Calculated properties

compound  space group  method  result
Al1 Co5 O8  R$\bar{3}$m  r2SCAN+U  m$_e$* in the ab plane 1.0 mₑ; c-axis electron effective mass 1.2 mₑ
Cs2 La2 S6 U1  C2/m  r2SCAN+rVV10  electron effective mass along the a axis 4.1 mₑ; effective mass of electrons along the crystallographic b axis 5.6 mₑ
Ga1 K1 Rb2 Sb2  Ibam  r2SCAN+rVV10  c-axis electron effective mass 0.43 mₑ; electron effective mass along the a axis 0.64 mₑ; effective mass of electrons along the crystallographic b axis 0.89 mₑ
Na3NdAc2Se6  C2/m  r2SCAN+rVV10  effective mass of electrons along the crystallographic b axis 0.45 mₑ; m$_e$* at 6° from the ab-plane normal 0.54 mₑ; electron m* at 6° relative to the a axis 0.66 mₑ
In1 S3 Tl1 Zn1  P2$_1$/m  r2SCAN+rVV10  conduction-band effective mass 5° off the bc-plane normal 0.29 mₑ; effective mass of electrons along the crystallographic b axis 0.48 mₑ; electron effective mass in a direction tilted 5 degrees from the c axis 1.8 mₑ
iridium(III) selenide  R$\bar{3}$c  r²SCAN  m$_e$* in the ab plane 0.87 mₑ; c-axis electron effective mass 1.1 mₑ
C6H13O3P  P21/m  r2SCAN+rVV10  effective mass of electrons along the crystallographic b axis 0.59 mₑ; electron effective mass in a direction tilted 5 degrees from the c axis 0.77 mₑ; conduction-band effective mass 5° off the bc-plane normal 2.0 mₑ
Ca2VN3  Cmc21  r²SCAN  c-axis electron effective mass 1.3 mₑ; electron effective mass along the a axis 2.9 mₑ; effective mass of electrons along the crystallographic b axis 4.2 mₑ
Cs1 H3 K1 Rb1  P2$_1$/m  r2SCAN+rVV10  electron mass 22° off the [10$\bar{1}$] direction 0.51 mₑ; m$_e$* along [101] 0.63 mₑ; effective mass of electrons along the crystallographic b axis 0.64 mₑ
As1 Ge1 Te3  P$\bar{3}$1m  r2SCAN+rVV10  m$_e$* in the ab plane 0.10 mₑ; c-axis electron effective mass 0.24 mₑ
H6 N2 Se4 Zn1  P2$_1$  r2SCAN+rVV10  effective mass of electrons along the crystallographic b axis 0.27 mₑ; electron effective mass along the a axis 0.83 mₑ; m$_e$* (⊥ ab) 45 mₑ
Cs1 Mg1 Pm1 Te3  P2$_1$/m  r2SCAN+rVV10  effective mass of electrons along the crystallographic b axis 0.26 mₑ; electron m* at 2° relative to the a axis 0.80 mₑ; m$_e$* at 2° from the ab-plane normal 5.4 mₑ